First-principles data

Crystal  Space group  System  Method  Result
MoPt3  P4/mmm, tetragonal  Re on the Mo site (Re_Mo), 1 in 9  r²SCAN  D(E) averaged from about 0.4 eV below to about 0.4 eV above EF 0.767 states/eV per atom
Au4InSrZn  -  (100)-oriented film, about 7 Å thick  GGA-PBEsol  lattice parameter a 5.462 angstrom; length of lattice vector b 7.099 angstrom; ⟨dNN⟩ 2.769 angstrom; separation of the outermost nuclei along the surface normal 5.819 angstrom
Nb4Ru5Zn  P4/mmm, tetragonal  (110) facet, 8.9 Å film  GGA-PBEsol  surface formation energy 2.2 J m⁻²
N4Sc3Ti2  C2/m, monoclinic  -  r²SCAN  cell volume per atom 12 Å³/atom